DFT results

rev-vdW-DF2 predicts that Al(acac) adsorbed on Mo(111) (acac: acetylacetonate) has an adsorbate net charge from Bader charge analysis of -0.66 e, a work function change upon adsorption at one adsorbate per 1.2 nm² of -0.32 eV and a highest unscaled harmonic adsorbate frequency ω_max of 3027 cm^-1.
rev-vdW-DF2 gives cyclo[C(CH2CH)CH(O)CHCHCHCH] adsorbed on Ru(10-11) an adsorbate net charge from Bader charge analysis of -1.24 e, a work function change upon adsorption at one adsorbate per 0.93 nm² of -1.01 eV and a highest unscaled harmonic adsorbate frequency ω_max of 3078 cm^-1.
r²SCAN+rVV10 gives SiMe2(NMe2)2 adsorbed on α-cristobalite SiO2(101) with 4.9 Si-CH3 per nm² (coverage 0.61 per nm², intact) a Q_Bader(adsorbate), net of 0.02 e and an adsorption-induced change in vacuum level, ΔE_vac of -0.08 eV.